First-principles data

We ran r2SCAN on a beryllium atom occupying an aluminum lattice site (BeAl) in tetragonal Ga2AlBAs4 (P-42m, tetragonal) (1 of 8 replaced) and found that its lattice parameter a is 5.446 Å, its unit-cell edge length c is 5.425 Å, its average of the 4 shortest interatomic distances from the doping site is 2.271 Å and its volume change per atom is -0.940 %. We ran r2SCAN+D3(BJ) on S substituting for Te in Hf3Te2 (I4/mmm) (10% S) and found that its lattice parameter a is 3.655 Å, its unit-cell edge length c is 18.16 Å, its average of the 5 shortest interatomic distances from the doping site is 2.633 Å and its volume change per atom is -1.713 %.